First-principles data

1. diamond (C), S-vacancy complex, net spin 0 μB at charge 0 and 1 μB at charge -1: HISS (remark: such values missed their lab check) vertical emission energy if radiative (electron capture at charge 0) 1.63 eV, vertical photoionization energy (electron release from charge -1) 2.09 eV, vertical emission energy if radiative (hole capture at charge -1) 3.92 eV, vertical photoionization energy (hole release from charge 0) 4.39 eV
2. zinc-blende CdTe (F-43m), substitutional Mo on the Cd site, net spin 2 μB at charge +2 and 3 μB at charge +1: HISS (remark: such values missed their lab check) vertical emission energy if radiative (electron capture at charge +2) 1.12 eV, vertical photoionization energy (hole release from charge +2) 0.73 eV